DFT results

According to LAK ΔSCF on r2SCAN geometries, an O atom (neighbours Ga at 1.77 Å (which has 4 O), Ga at 1.79 Å (4 O); 2.89 Å from the defect) at an O vacancy holding one H (charge -1; as H on metal; the missing O was bonded to 2 In and 2 Ga; nearest metals Ga at 1.8 Å, Ga at 2.3 Å, In at 2.5 Å, Zn at 3.4 Å and In at 3.5 Å) in amorphous InGaZnO4 quenched at 270 K/ps (remark: not checked against measurements; a learned potential made the glass; the structure isn't a minimum in HSE06; it may ionize in a larger cell; metals trap two of the electrons, and in HSE06 such forms are almost never as stable as charge +1; includes a lasting rearrangement of the glass; without the cell's charged background, about 0.2 eV higher per unit of positive charge) has a ΔEB(O 1s) with respect to the pristine-film O average of -0.44 eV.